Computed values

ordered Cd0.5Hg0.5Br2 (space group #115) (+0.75% biaxial strain in the (001) plane) was studied in PBE+D3(BJ), where its mean electronic relative permittivity equals 4.330.
Within PBE+D3(BJ)-ATM, zinc-blende GaN is found to have a mean electronic relative permittivity of 6.022. As measured, it has an electronic permittivity of 5.35 (zinc blende, single crystal, 300 K).
CuAu-type In0.5Ga0.5P (+1% biaxial strain in the (001) plane) was studied in PBE (remark: doubtful), where its mean electronic relative permittivity equals 11.94.
NaMgAs (space group P4/nmm) was studied in PBEsol (remark: doubtful), where its mean electronic relative permittivity equals 8.236.
cubic perovskite CsCdF3 (space group #221) (+3.6% shear strain between [001] and [110]) was studied in PBEsol, where its mean electronic relative permittivity equals 2.644 and its long-wavelength refractive index (mean over directions) equals 1.626.
Within PBE, MgCdZnTe3 (space group P3m1) (remark: doubtful) is found to have a mean electronic relative permittivity of 7.730 and a long-wavelength refractive index (mean over directions) of 2.780.
marcasite-type OsP2 (-0.8% uniaxial strain along [010]) was studied in PBE (remark: doubtful), where its mean electronic relative permittivity equals 18.23 and its long-wavelength refractive index (mean over directions) equals 4.269.
Within PBE, TiSiC2 (space group #186) (remark: doubtful) is found to have a mean electronic relative permittivity of 14.65 and a long-wavelength refractive index (mean over directions) of 3.828.
Within PBE, thenardite-type Ag2SO4 is found to have a mean electronic relative permittivity of 3.728 and a long-wavelength refractive index (mean over directions) of 1.931. In experiments on Ag2SO4 (Fddd), the refractive index is 1.758.
CsBa2AsBr2 (space group #187) (-1.5% biaxial strain in the (0001) plane) was studied in PBE (remark: doubtful), where its mean electronic relative permittivity equals 4.839.
zinc-blende Si0.5Ge0.5 (+1.6% biaxial strain in the (001) plane, other dimensions held) was studied in PBEsol (remark: doubtful), where its mean electronic relative permittivity equals 15.72.
rock-salt RbBr was studied in r²SCAN, where its mean electronic relative permittivity equals 2.407, its long-wavelength refractive index (mean over directions) equals 1.551 and its birefringence (extraordinary less ordinary index) equals 0.000. In the lab, RbBr (Fm-3m) shows an electronic permittivity of 2.33 (rock-salt, square of optical refractive index) and a refractive index of 1.523 (extrapolated to infinite wavelength).